formula	case	theory	remark	⁶⁹Ga isotropic hyperfine coupling constant [MHz]	smallest-magnitude ⁶⁹Ga A-tensor principal value [MHz]	intermediate-magnitude ⁶⁹Ga A-tensor principal component [MHz]	⁶⁹Ga hyperfine principal value (largest in magnitude) [MHz]
amorphous 1:2:1 indium-gallium-zinc oxide	Ga atom (neighbours O at 1.84, 1.92 and 1.93 Å; nearest metal Ga at 2.85 Å; 3.09 Å from the defect) with the most spin in its sphere at an O vacancy holding one H (charge 0; as H on metal; the missing O was bonded to 1 In and 2 Ga; nearest metals Ga at 1.8 Å, Ga at 2.3 Å, Ga at 3.1 Å, In at 3.4 Å and Ga at 3.5 Å)	LAK on r²SCAN geometries	not checked against measurements; a learned potential made the glass; the isotropic part lacks core polarization; this form is never the stable one in HSE06	4148	4064	4066	4315
a-Ga-Zn-O (cation ratio Ga:Zn = 1:2)	Ga atom (neighbours O at 1.81, 1.85, 1.86 and 1.91 Å; nearest metal Zn at 2.77 Å; 4.57 Å from the defect) at an O vacancy holding one H (charge 0; as H on metal; the missing O was bonded to 2 Ga and 1 Zn; nearest metals Ga at 1.7 Å, Ga at 2.0 Å, Zn at 2.1 Å, Zn at 2.5 Å and Zn at 3.4 Å)	HSE06 on r²SCAN geometries	not checked against measurements; a learned potential made the glass; this method's Ga and In couplings were 30 to 70% too small in two measured radicals; the isotropic part lacks core polarization; this form is never the stable one in HSE06	45.3	43.3	43.8	49.0
amorphous Ga2O3	Ga atom (neighbours O at 1.83, 1.85, 1.90, 1.99 and 2.08 Å; nearest metal Ga at 2.69 Å; 4.86 Å from the defect) at an O vacancy holding one H (charge 0; as H on metal; the missing O was bonded to 3 Ga; nearest metals Ga at 1.9 Å, Ga at 2.1 Å, Ga at 2.1 Å, Ga at 3.1 Å and Ga at 3.6 Å)	r²SCAN	not checked against measurements; a learned potential made the glass; this method's Ga and In couplings were 30 to 70% too small in two measured radicals; the isotropic part lacks core polarization; this form is never the stable one in HSE06	141	137	138	147
a-Ga-Zn-O (cation ratio Ga:Zn = 1:5)	Ga atom (neighbours O at 1.83, 1.85 and 1.86 Å; nearest metal Zn at 2.70 Å; 1.56 Å from the defect) with the most spin in its sphere at an O vacancy with one H 3.4 Å away (charge 0; as H on metal; the missing O was bonded to 1 Ga and 3 Zn; the metals nearest to the vacant site are Ga at 1.6 Å, Zn at 1.9 Å, Zn at 2.4 Å, Zn at 2.5 Å and Zn at 3.3 Å)	LAK on r²SCAN geometries	not checked against measurements; a learned potential made the glass; the structure isn't a minimum in HSE06; the isotropic part lacks core polarization; this form is never the stable one in HSE06	1282	1204	1209	1433